DFT results

orthorhombic RhTiSi (space group Pnma, No. 62), structure optimized with r2SCAN, axes chosen so that c > a > b; r2SCAN + Boltzmann transport with a constant mean free path (remark: this method missed its lab check; a component's sign depends on the scattering that is assumed; the bands' parts of the mean Hall coefficient nearly cancel, so unequal scattering could change even its sign); ordinary Hall coefficient R_0 at 295 K in a weak field parallel to a (negative for electron-like carriers) -0.828 ×10⁻¹⁰ m³/C; ordinary Hall coefficient R_0 at 295 K in a weak field parallel to b (negative for electron-like carriers) 2.23 ×10⁻¹⁰ m³/C; low-field ordinary Hall coeff. (295 K, B ∥ c, n-type negative) 0.769 ×10⁻¹⁰ m³/C; ordinary Hall effect (OHE) coefficient averaged over orientations at 295 K (weak field, negative for electrons) 0.724 ×10⁻¹⁰ m³/C
orthorhombic GaPdSc (space group Pnma, No. 62), structure optimized with r2SCAN, axes chosen so that c > a > b; HSE06 + Boltzmann transport with a constant mean free path (remark: the same calculation in r2SCAN missed its lab check; a component's sign depends on the scattering that is assumed; so anisotropic that a polycrystal's value can lie far from the mean); ordinary Hall coefficient R_0 at 295 K in a weak field parallel to a (negative for electron-like carriers) 3.88 ×10⁻¹⁰ m³/C; ordinary Hall coefficient R_0 at 295 K in a weak field parallel to b (negative for electron-like carriers) -0.588 ×10⁻¹⁰ m³/C; low-field ordinary Hall coeff. (295 K, B ∥ c, n-type negative) -0.617 ×10⁻¹⁰ m³/C; ordinary Hall effect (OHE) coefficient averaged over orientations at 295 K (weak field, negative for electrons) 0.892 ×10⁻¹⁰ m³/C
CaPdCd (space group Pnma), r2SCAN structure, axes b < a < c; LAK + Boltzmann transport with a constant mean free path (remark: the same calculation in r2SCAN missed its lab check; a component's sign depends on the scattering that is assumed); ordinary Hall coefficient R_0 at 295 K in a weak field parallel to a (negative for electron-like carriers) -0.938 ×10⁻¹⁰ m³/C; ordinary Hall coefficient R_0 at 295 K in a weak field parallel to b (negative for electron-like carriers) -2.62 ×10⁻¹⁰ m³/C; low-field ordinary Hall coeff. (295 K, B ∥ c, n-type negative) -1.48 ×10⁻¹⁰ m³/C; ordinary Hall effect (OHE) coefficient averaged over orientations at 295 K (weak field, negative for electrons) -1.68 ×10⁻¹⁰ m³/C
orthorhombic Zn5Rh8B4 (space group Cmmm, No. 65), r2SCAN-relaxed structure, c < a < b; r2SCAN + spin-orbit coupling + Boltzmann transport with a constant relaxation time (remark: the same calculation in r2SCAN missed its lab check on Hall coefficients for a constant mean free path; so anisotropic that a polycrystal's value can lie far from the mean); ordinary Hall coefficient R_0 at 295 K in a weak field parallel to a (negative for electron-like carriers) 3.97 ×10⁻¹⁰ m³/C; ordinary Hall coefficient R_0 at 295 K in a weak field parallel to b (negative for electron-like carriers) 0.630 ×10⁻¹⁰ m³/C; low-field ordinary Hall coeff. (295 K, B ∥ c, n-type negative) -0.308 ×10⁻¹⁰ m³/C; ordinary Hall effect (OHE) coefficient averaged over orientations at 295 K (weak field, negative for electrons) 1.43 ×10⁻¹⁰ m³/C
orthorhombic hafnium diarsenide (space group Pnma, No. 62), structure optimized with r2SCAN, axes chosen so that c > a > b; PBEsol + Boltzmann transport with a constant relaxation time (remark: the same calculation in r2SCAN missed its lab check on Hall coefficients for a constant mean free path; a component's sign depends on the scattering that is assumed; so anisotropic that a polycrystal's value can lie far from the mean); ordinary Hall coefficient R_0 at 295 K in a weak field parallel to a (negative for electron-like carriers) 82.3 ×10⁻¹⁰ m³/C; ordinary Hall coefficient R_0 at 295 K in a weak field parallel to b (negative for electron-like carriers) -33.8 ×10⁻¹⁰ m³/C; low-field ordinary Hall coeff. (295 K, B ∥ c, n-type negative) 19.2 ×10⁻¹⁰ m³/C; ordinary Hall effect (OHE) coefficient averaged over orientations at 295 K (weak field, negative for electrons) 22.6 ×10⁻¹⁰ m³/C
CaPt5 (space group P6/mmm), r2SCAN structure; r2SCAN + Boltzmann transport with a constant relaxation time (remark: this method missed its lab check on Hall coefficients for a constant mean free path; the mean Hall coefficient's sign depends on the scattering that is assumed); ordinary Hall coefficient R_0 at 295 K in a weak field parallel to a (negative for electron-like carriers) 0.775 ×10⁻¹⁰ m³/C; low-field ordinary Hall coeff. (295 K, B ∥ c, n-type negative) 1.99 ×10⁻¹⁰ m³/C; ordinary Hall effect (OHE) coefficient averaged over orientations at 295 K (weak field, negative for electrons) 1.18 ×10⁻¹⁰ m³/C
cubic Rh7Lu4Ge6 (space group Im-3m, No. 229), r2SCAN lattice parameters and atomic positions; r2SCAN + spin-orbit coupling + Boltzmann transport with a constant relaxation time (remark: the same calculation in r2SCAN missed its lab check on Hall coefficients for a constant mean free path; the mean Hall coefficient's sign depends on the scattering that is assumed); ordinary Hall coefficient R_0 in the weak-field limit at 295 K (negative for electron-like carriers) -1.29 ×10⁻¹⁰ m³/C
tetragonal Au2Lu (space group I4/mmm, No. 139), r2SCAN lattice parameters and atomic positions; LAK + Boltzmann transport with a constant relaxation time (remark: the same calculation in r2SCAN missed its lab check on Hall coefficients for a constant mean free path); ordinary Hall coefficient R_0 at 295 K in a weak field parallel to a (negative for electron-like carriers) -3.54 ×10⁻¹⁰ m³/C; low-field ordinary Hall coeff. (295 K, B ∥ c, n-type negative) 0.941 ×10⁻¹⁰ m³/C; ordinary Hall effect (OHE) coefficient averaged over orientations at 295 K (weak field, negative for electrons) -2.04 ×10⁻¹⁰ m³/C
alpha-AlLuB4, r2SCAN-relaxed structure, c < a < b; PBEsol + Boltzmann transport with a constant mean free path (remark: the same calculation in r2SCAN missed its lab check; the mean Hall coefficient's sign depends on the scattering that is assumed; so anisotropic that a polycrystal's value can lie far from the mean); ordinary Hall coefficient R_0 at 295 K in a weak field parallel to a (negative for electron-like carriers) 5.38 ×10⁻¹⁰ m³/C; ordinary Hall coefficient R_0 at 295 K in a weak field parallel to b (negative for electron-like carriers) -1.45 ×10⁻¹⁰ m³/C; low-field ordinary Hall coeff. (295 K, B ∥ c, n-type negative) -4.63 ×10⁻¹⁰ m³/C; ordinary Hall effect (OHE) coefficient averaged over orientations at 295 K (weak field, negative for electrons) -0.233 ×10⁻¹⁰ m³/C
LaRh2B2C (space group I4/mmm), r2SCAN structure; HSE06 + Boltzmann transport with a constant relaxation time (remark: the same calculation in r2SCAN missed its lab check on Hall coefficients for a constant mean free path); ordinary Hall coefficient R_0 at 295 K in a weak field parallel to a (negative for electron-like carriers) 0.722 ×10⁻¹⁰ m³/C; low-field ordinary Hall coeff. (295 K, B ∥ c, n-type negative) 1.93 ×10⁻¹⁰ m³/C; ordinary Hall effect (OHE) coefficient averaged over orientations at 295 K (weak field, negative for electrons) 1.13 ×10⁻¹⁰ m³/C
rhombohedral Pb3Ba (space group R-3m, No. 166), r2SCAN lattice parameters and atomic positions; LAK + Boltzmann transport with a constant relaxation time (remark: the same calculation in r2SCAN missed its lab check on Hall coefficients for a constant mean free path; so anisotropic that a polycrystal's value can lie far from the mean); ordinary Hall coefficient R_0 at 295 K in a weak field parallel to a (negative for electron-like carriers) 2.07 ×10⁻¹⁰ m³/C; low-field ordinary Hall coeff. (295 K, B ∥ c, n-type negative) 1.49 ×10⁻¹⁰ m³/C; ordinary Hall effect (OHE) coefficient averaged over orientations at 295 K (weak field, negative for electrons) 1.88 ×10⁻¹⁰ m³/C
orthorhombic NiSi2P3 (space group Imm2, No. 44), relaxed using the r2SCAN functional, a the shortest axis and b the longest; LAK + Boltzmann transport with a constant relaxation time (remark: the same calculation in r2SCAN missed its lab check on Hall coefficients for a constant mean free path; so anisotropic that a polycrystal's value can lie far from the mean); ordinary Hall coefficient R_0 at 295 K in a weak field parallel to a (negative for electron-like carriers) 43.7 ×10⁻¹⁰ m³/C; ordinary Hall coefficient R_0 at 295 K in a weak field parallel to b (negative for electron-like carriers) 4.65 ×10⁻¹⁰ m³/C; low-field ordinary Hall coeff. (295 K, B ∥ c, n-type negative) 5.73 ×10⁻¹⁰ m³/C; ordinary Hall effect (OHE) coefficient averaged over orientations at 295 K (weak field, negative for electrons) 18.0 ×10⁻¹⁰ m³/C
orthorhombic Zn11Y3 (space group Immm, No. 71), r2SCAN-optimized geometry with lattice parameters a < b < c; r2SCAN + Boltzmann transport with a constant mean free path (remark: this method missed its lab check; a component's sign depends on the scattering that is assumed); ordinary Hall coefficient R_0 at 295 K in a weak field parallel to a (negative for electron-like carriers) 4.12 ×10⁻¹⁰ m³/C; ordinary Hall coefficient R_0 at 295 K in a weak field parallel to b (negative for electron-like carriers) 0.135 ×10⁻¹⁰ m³/C; low-field ordinary Hall coeff. (295 K, B ∥ c, n-type negative) 0.779 ×10⁻¹⁰ m³/C; ordinary Hall effect (OHE) coefficient averaged over orientations at 295 K (weak field, negative for electrons) 1.68 ×10⁻¹⁰ m³/C
ZrCuSn (space group Pnma), r2SCAN structure, axes b < a < c; r2SCAN + spin-orbit coupling + Boltzmann transport with a constant relaxation time (remark: the same calculation in r2SCAN missed its lab check on Hall coefficients for a constant mean free path; so anisotropic that a polycrystal's value can lie far from the mean); ordinary Hall coefficient R_0 at 295 K in a weak field parallel to a (negative for electron-like carriers) 16.7 ×10⁻¹⁰ m³/C; ordinary Hall coefficient R_0 at 295 K in a weak field parallel to b (negative for electron-like carriers) 3.50 ×10⁻¹⁰ m³/C; low-field ordinary Hall coeff. (295 K, B ∥ c, n-type negative) -1.32 ×10⁻¹⁰ m³/C; ordinary Hall effect (OHE) coefficient averaged over orientations at 295 K (weak field, negative for electrons) 6.28 ×10⁻¹⁰ m³/C
alpha-Ta2C (space group P-3m1), r2SCAN structure; r2SCAN + spin-orbit coupling + Boltzmann transport with a constant relaxation time (remark: the same calculation in r2SCAN missed its lab check on Hall coefficients for a constant mean free path); ordinary Hall coefficient R_0 at 295 K in a weak field parallel to a (negative for electron-like carriers) -44.7 ×10⁻¹⁰ m³/C; low-field ordinary Hall coeff. (295 K, B ∥ c, n-type negative) -30.7 ×10⁻¹⁰ m³/C; ordinary Hall effect (OHE) coefficient averaged over orientations at 295 K (weak field, negative for electrons) -40.0 ×10⁻¹⁰ m³/C
La2Ni2I (space group P-6m2), r2SCAN structure; r2SCAN + Boltzmann transport with a constant relaxation time (remark: this method missed its lab check on Hall coefficients for a constant mean free path; without dispersion, so weakly bound layers or chains may lie too far apart; the mean Hall coefficient's sign depends on the scattering that is assumed; so anisotropic that a polycrystal's value can lie far from the mean); ordinary Hall coefficient R_0 at 295 K in a weak field parallel to a (negative for electron-like carriers) -1.97 ×10⁻¹⁰ m³/C; low-field ordinary Hall coeff. (295 K, B ∥ c, n-type negative) 10.3 ×10⁻¹⁰ m³/C; ordinary Hall effect (OHE) coefficient averaged over orientations at 295 K (weak field, negative for electrons) 2.12 ×10⁻¹⁰ m³/C
Sr3Hg2 (space group P4/mbm), r2SCAN structure; LAK + Boltzmann transport with a constant relaxation time (remark: the same calculation in r2SCAN missed its lab check on Hall coefficients for a constant mean free path; a lower, magnetic state may exist; the mean Hall coefficient's sign depends on the scattering that is assumed); ordinary Hall coefficient R_0 at 295 K in a weak field parallel to a (negative for electron-like carriers) -0.414 ×10⁻¹⁰ m³/C; low-field ordinary Hall coeff. (295 K, B ∥ c, n-type negative) 2.58 ×10⁻¹⁰ m³/C; ordinary Hall effect (OHE) coefficient averaged over orientations at 295 K (weak field, negative for electrons) 0.586 ×10⁻¹⁰ m³/C
L12 TaRh3 (space group Pm-3m), r2SCAN structure; HSE06 + Boltzmann transport with a constant mean free path (remark: the same calculation in r2SCAN missed its lab check); ordinary Hall coefficient R_0 in the weak-field limit at 295 K (negative for electron-like carriers) 1.19 ×10⁻¹⁰ m³/C
hexagonal Al2Pt3Sr (space group P6/mmm, No. 191), r2SCAN lattice parameters and atomic positions; r2SCAN + Boltzmann transport with a constant mean free path (remark: this method missed its lab check; the bands' parts of the mean Hall coefficient nearly cancel, so unequal scattering could change even its sign; so anisotropic that a polycrystal's value can lie far from the mean); ordinary Hall coefficient R_0 at 295 K in a weak field parallel to a (negative for electron-like carriers) 4.16 ×10⁻¹⁰ m³/C; low-field ordinary Hall coeff. (295 K, B ∥ c, n-type negative) -8.45 ×10⁻¹⁰ m³/C; ordinary Hall effect (OHE) coefficient averaged over orientations at 295 K (weak field, negative for electrons) -0.043 ×10⁻¹⁰ m³/C
C15 Cr2Ta, r2SCAN lattice parameters and atomic positions; r2SCAN + spin-orbit coupling + Boltzmann transport with a constant relaxation time (remark: the same calculation in r2SCAN missed its lab check on Hall coefficients for a constant mean free path); ordinary Hall coefficient R_0 in the weak-field limit at 295 K (negative for electron-like carriers) 2.74 ×10⁻¹⁰ m³/C
Heusler GaHfNi2, r2SCAN lattice parameters and atomic positions; r2SCAN + spin-orbit coupling + Boltzmann transport with a constant mean free path (remark: the same calculation in r2SCAN missed its lab check; the mean Hall coefficient's sign depends on the scattering that is assumed); ordinary Hall coefficient R_0 in the weak-field limit at 295 K (negative for electron-like carriers) -0.209 ×10⁻¹⁰ m³/C
orthorhombic LaLiGe2 (space group Pnma, No. 62), structure optimized with r2SCAN, axes chosen so that c > a > b; LAK + Boltzmann transport with a constant relaxation time (remark: the same calculation in r2SCAN missed its lab check on Hall coefficients for a constant mean free path; so anisotropic that a polycrystal's value can lie far from the mean); ordinary Hall coefficient R_0 at 295 K in a weak field parallel to a (negative for electron-like carriers) -13.1 ×10⁻¹⁰ m³/C; ordinary Hall coefficient R_0 at 295 K in a weak field parallel to b (negative for electron-like carriers) -9.62 ×10⁻¹⁰ m³/C; low-field ordinary Hall coeff. (295 K, B ∥ c, n-type negative) 3.18 ×10⁻¹⁰ m³/C; ordinary Hall effect (OHE) coefficient averaged over orientations at 295 K (weak field, negative for electrons) -6.50 ×10⁻¹⁰ m³/C
tetragonal Cu6Sr2P5 (space group I4/mmm, No. 139), r2SCAN lattice parameters and atomic positions; r2SCAN + spin-orbit coupling + Boltzmann transport with a constant relaxation time (remark: the same calculation in r2SCAN missed its lab check on Hall coefficients for a constant mean free path); ordinary Hall coefficient R_0 at 295 K in a weak field parallel to a (negative for electron-like carriers) 9.53 ×10⁻¹⁰ m³/C; low-field ordinary Hall coeff. (295 K, B ∥ c, n-type negative) 1.96 ×10⁻¹⁰ m³/C; ordinary Hall effect (OHE) coefficient averaged over orientations at 295 K (weak field, negative for electrons) 7.00 ×10⁻¹⁰ m³/C
Hg2Cd (space group I4/mmm), r2SCAN structure; HSE06 + Boltzmann transport with a constant relaxation time (remark: the same calculation in r2SCAN missed its lab check on Hall coefficients for a constant mean free path; the lattice has imaginary phonons at 295 K in one or more functionals; the mean Hall coefficient's sign depends on the scattering that is assumed); ordinary Hall coefficient R_0 at 295 K in a weak field parallel to a (negative for electron-like carriers) -0.287 ×10⁻¹⁰ m³/C; low-field ordinary Hall coeff. (295 K, B ∥ c, n-type negative) -0.051 ×10⁻¹⁰ m³/C; ordinary Hall effect (OHE) coefficient averaged over orientations at 295 K (weak field, negative for electrons) -0.208 ×10⁻¹⁰ m³/C
hexagonal Sn3Zr5P (space group P6_3/mcm, No. 193), r2SCAN lattice parameters and atomic positions; HSE06 + Boltzmann transport with a constant relaxation time (remark: the same calculation in r2SCAN missed its lab check on Hall coefficients for a constant mean free path; a component's sign depends on the scattering that is assumed); ordinary Hall coefficient R_0 at 295 K in a weak field parallel to a (negative for electron-like carriers) 6.14 ×10⁻¹⁰ m³/C; low-field ordinary Hall coeff. (295 K, B ∥ c, n-type negative) -3.84 ×10⁻¹⁰ m³/C; ordinary Hall effect (OHE) coefficient averaged over orientations at 295 K (weak field, negative for electrons) 2.81 ×10⁻¹⁰ m³/C
orthorhombic PtNbGe (space group Pnma, No. 62), structure optimized with r2SCAN, axes chosen so that c > a > b; LAK + Boltzmann transport with a constant relaxation time (remark: the same calculation in r2SCAN missed its lab check on Hall coefficients for a constant mean free path); ordinary Hall coefficient R_0 at 295 K in a weak field parallel to a (negative for electron-like carriers) -4.33 ×10⁻¹⁰ m³/C; ordinary Hall coefficient R_0 at 295 K in a weak field parallel to b (negative for electron-like carriers) -7.30 ×10⁻¹⁰ m³/C; low-field ordinary Hall coeff. (295 K, B ∥ c, n-type negative) -1.07 ×10⁻¹⁰ m³/C; ordinary Hall effect (OHE) coefficient averaged over orientations at 295 K (weak field, negative for electrons) -4.24 ×10⁻¹⁰ m³/C
211 MAX phase AlTi2C, r2SCAN lattice parameters and atomic positions; PBEsol + Boltzmann transport with a constant mean free path (remark: the same calculation in r2SCAN missed its lab check; so anisotropic that a polycrystal's value can lie far from the mean); ordinary Hall coefficient R_0 at 295 K in a weak field parallel to a (negative for electron-like carriers) -1.75 ×10⁻¹⁰ m³/C; low-field ordinary Hall coeff. (295 K, B ∥ c, n-type negative) 2.15 ×10⁻¹⁰ m³/C; ordinary Hall effect (OHE) coefficient averaged over orientations at 295 K (weak field, negative for electrons) -0.453 ×10⁻¹⁰ m³/C
BaPt2Cd4 (space group P42/mnm), r2SCAN structure; LAK + Boltzmann transport with a constant mean free path (remark: the same calculation in r2SCAN missed its lab check); ordinary Hall coefficient R_0 at 295 K in a weak field parallel to a (negative for electron-like carriers) 0.955 ×10⁻¹⁰ m³/C; low-field ordinary Hall coeff. (295 K, B ∥ c, n-type negative) 0.244 ×10⁻¹⁰ m³/C; ordinary Hall effect (OHE) coefficient averaged over orientations at 295 K (weak field, negative for electrons) 0.718 ×10⁻¹⁰ m³/C
monoclinic TaS3 (space group P21/m), r2SCAN structure, axes b < a < c; r2SCAN + Boltzmann transport with a constant mean free path (remark: this method missed its lab check; without dispersion, so weakly bound layers or chains may lie too far apart; a component's sign depends on the scattering that is assumed; so anisotropic that a polycrystal's value can lie far from the mean; numerically unsure, as it hardly conducts in one direction); ordinary Hall effect (OHE) coefficient averaged over orientations at 295 K (weak field, negative for electrons) -26.7 ×10⁻¹⁰ m³/C
cubic InPd3 (space group Pm-3m, No. 221), r2SCAN lattice parameters and atomic positions; r2SCAN + Boltzmann transport with a constant relaxation time (remark: this method missed its lab check on Hall coefficients for a constant mean free path; the mean Hall coefficient's sign depends on the scattering that is assumed); ordinary Hall coefficient R_0 in the weak-field limit at 295 K (negative for electron-like carriers) -1.03 ×10⁻¹⁰ m³/C
orthorhombic PdZrSi (space group Pnma, No. 62), structure optimized with r2SCAN, axes chosen so that c > a > b; r2SCAN + spin-orbit coupling + Boltzmann transport with a constant relaxation time (remark: the same calculation in r2SCAN missed its lab check on Hall coefficients for a constant mean free path; its Fermi surface is small, so slight doping could change this greatly); ordinary Hall coefficient R_0 at 295 K in a weak field parallel to a (negative for electron-like carriers) -202 ×10⁻¹⁰ m³/C; ordinary Hall coefficient R_0 at 295 K in a weak field parallel to b (negative for electron-like carriers) 72.0 ×10⁻¹⁰ m³/C; low-field ordinary Hall coeff. (295 K, B ∥ c, n-type negative) 24.8 ×10⁻¹⁰ m³/C; ordinary Hall effect (OHE) coefficient averaged over orientations at 295 K (weak field, negative for electrons) -35.2 ×10⁻¹⁰ m³/C
hexagonal InNiY (space group P-62m, No. 189), r2SCAN lattice parameters and atomic positions; r2SCAN + spin-orbit coupling + Boltzmann transport with a constant relaxation time (remark: the same calculation in r2SCAN missed its lab check on Hall coefficients for a constant mean free path; so anisotropic that a polycrystal's value can lie far from the mean); ordinary Hall coefficient R_0 at 295 K in a weak field parallel to a (negative for electron-like carriers) 1.65 ×10⁻¹⁰ m³/C; low-field ordinary Hall coeff. (295 K, B ∥ c, n-type negative) 10.3 ×10⁻¹⁰ m³/C; ordinary Hall effect (OHE) coefficient averaged over orientations at 295 K (weak field, negative for electrons) 4.55 ×10⁻¹⁰ m³/C